DFT results

We ran r2SCAN with independent particles and HSE06's gap, where absorption reaches 1 per μm on SnTiOF4 [P4, no. 75] (remark: by direct transitions alone, 0.22 eV above the indirect gap) and found that its photon energy at which the absorption coefficient reaches 1 μm⁻¹ is 4.84 eV. When LiAlTiO4 [P4122] is calculated with r2SCAN with independent particles and G0W0's gap, where absorption reaches 1 per μm, the photon energy at which the absorption coefficient reaches 1 μm⁻¹ is 5.72 eV. When WLuSe2Br3 [P3, no. 143] is calculated with r2SCAN+rVV10 with independent particles and HSE06's gap, where absorption reaches 1 per μm, the photon energy at which the absorption coefficient reaches 1 μm⁻¹ is 1.87 eV. When Zr2ThGeO8 [I-42m, no. 121] is calculated with an independent-particle absorption spectrum (r2SCAN, shifted to HSE06's gap) (remark: by direct transitions alone, 0.45 eV above the indirect gap), the photon energy at which the absorption coefficient reaches 1 μm⁻¹ is 6.08 eV. When InP (indium monophosphide) is calculated with r2SCAN+rVV10 with independent particles and G0W0's gap, where absorption reaches 1 per μm, the photon energy at which the absorption coefficient reaches 1 μm⁻¹ is 1.49 eV. We ran r2SCAN+rVV10 with independent particles and HSE06's gap, where absorption reaches 1 per μm on K2Sb2B2O7 [P-3m1, no. 164] (gap: HSE06, wavelength: 589, thickness: 500) (remark: by direct transitions alone, 0.48 eV above the indirect gap) and found that its photon energy at which the absorption coefficient reaches 1 μm⁻¹ is 4.35 eV. When PdNa2Se2 [Cmc2_1, no. 36] (gap: own, wavelength: 2000, thickness: 500) is calculated with r2SCAN with independent particles and r2SCAN's gap, where absorption reaches 1 per μm (remark: by direct transitions alone, 0.51 eV above the indirect gap), the photon energy at which the absorption coefficient reaches 1 μm⁻¹ is 1.43 eV. When AlSeF [P-6m2] is calculated with r2SCAN+rVV10 with independent particles and HSE06's gap, where absorption reaches 1 per μm, the photon energy at which the absorption coefficient reaches 1 μm⁻¹ is 4.44 eV. When BaSb2S4 [C2/m, no. 12] is calculated with r2SCAN+rVV10 with independent particles and HSE06's gap, where absorption reaches 1 per μm (remark: by direct transitions alone, 0.21 eV above the indirect gap), the photon energy at which the absorption coefficient reaches 1 μm⁻¹ is 0.85 eV. We ran r2SCAN+rVV10 with independent particles and HSE06's gap, where absorption reaches 1 per μm on rock-salt scandium(III) nitride (remark: by direct transitions alone, 1.09 eV above the indirect gap) and found that its photon energy at which the absorption coefficient reaches 1 μm⁻¹ is 2.00 eV. When chalcopyrite zinc tin diarsenide is calculated with r2SCAN+rVV10 with independent particles and HSE06's gap, where absorption reaches 1 per μm, the photon energy at which the absorption coefficient reaches 1 μm⁻¹ is 0.82 eV. When hexagonal antiperovskite Ba3SbN [P63/mmc] is calculated with an independent-particle absorption spectrum (r2SCAN, shifted to HSE06's gap), the photon energy at which the absorption coefficient reaches 1 μm⁻¹ is 1.70 eV, the IPA optical dielectric constant is 8.39, the difference in optical absorption threshold between polarizations is 0.08 eV and the theoretical optical absorption edge minus bandgap is 0.22 eV. We ran r2SCAN+rVV10 with independent particles and r2SCAN+rVV10's gap, where absorption reaches 1 per μm on RbCdAs [P63/mmc] and found that its photon energy at which the absorption coefficient reaches 1 μm⁻¹ is 0.24 eV. When Hg3GeF6 [C2/m, no. 12] is calculated with an independent-particle absorption spectrum (r2SCAN, shifted to HSE06's gap) (remark: by direct transitions alone, 0.31 eV above the indirect gap), the photon energy at which the absorption coefficient reaches 1 μm⁻¹ is 2.96 eV. We ran r2SCAN+rVV10 with independent particles and r2SCAN+rVV10's gap, where absorption reaches 1 per μm on ordered GeI1.5Br0.5 [R-3m, no. 166] (remark: by direct transitions alone, 0.42 eV above the indirect gap) and found that its photon energy at which the absorption coefficient reaches 1 μm⁻¹ is 2.42 eV. When CsGaCl4 [I41/a] (gap: HSE06, wavelength: 589, thickness: 500) is calculated with r2SCAN+rVV10 with independent particles and HSE06's gap, where absorption reaches 1 per μm (remark: by direct transitions alone, 0.14 eV above the indirect gap), the photon energy at which the absorption coefficient reaches 1 μm⁻¹ is 6.16 eV. We ran r2SCAN with independent particles and G0W0's gap, where absorption reaches 1 per μm on thortveitite-type dicalcium diarsenate [C2/m, no. 12] and found that its photon energy at which the absorption coefficient reaches 1 μm⁻¹ is 7.04 eV. We ran an independent-particle absorption spectrum (r2SCAN+rVV10, shifted to HSE06's gap) on BeNa2K2P2 [R-3m, no. 166] (remark: by direct transitions alone, 0.92 eV above the indirect gap) and found that its photon energy at which the absorption coefficient reaches 1 μm⁻¹ is 2.72 eV. We ran r2SCAN+rVV10 with independent particles and r2SCAN+rVV10's gap, where absorption reaches 1 per μm on ScKTe2 [R-3m, no. 166] (gap: own, wavelength: 589, thickness: 500) (remark: by direct transitions alone, 0.53 eV above the indirect gap) and found that its photon energy at which the absorption coefficient reaches 1 μm⁻¹ is 1.61 eV. We ran r2SCAN with independent particles and HSE06's gap, where absorption reaches 1 per μm on NbOBr2 [P2] (gap: HSE06, wavelength: 589, thickness: 500) (remark: by direct transitions alone, 0.41 eV above the indirect gap) and found that its photon energy at which the absorption coefficient reaches 1 μm⁻¹ is 2.14 eV. When Na2AuAs [Cmcm] is calculated with an independent-particle absorption spectrum (r2SCAN, shifted to HSE06's gap), the photon energy at which the absorption coefficient reaches 1 μm⁻¹ is 1.04 eV, the IPA optical dielectric constant is 12.32, the independent-particle birefringence Δn in the long-wavelength limit is 1.622, the static refractive index in the independent-particle approximation is 3.51, the difference in optical absorption threshold between polarizations is 0.60 eV and the theoretical optical absorption edge minus bandgap is 0.24 eV. When AgLiSO4 [I-4, no. 82] is calculated with an independent-particle absorption spectrum (r2SCAN+rVV10, shifted to HSE06's gap) (remark: by direct transitions alone, 1.08 eV above the indirect gap), the photon energy at which the absorption coefficient reaches 1 μm⁻¹ is 5.63 eV. When Cd2AsO4F [C2/c, no. 15] is calculated with r2SCAN with independent particles and HSE06's gap, where absorption reaches 1 per μm (remark: by direct transitions alone, 0.76 eV above the indirect gap), the photon energy at which the absorption coefficient reaches 1 μm⁻¹ is 4.45 eV. When TiNa4Se4 [Pnma, no. 62] is calculated with r2SCAN+rVV10 with independent particles and HSE06's gap, where absorption reaches 1 per μm, the photon energy at which the absorption coefficient reaches 1 μm⁻¹ is 3.20 eV.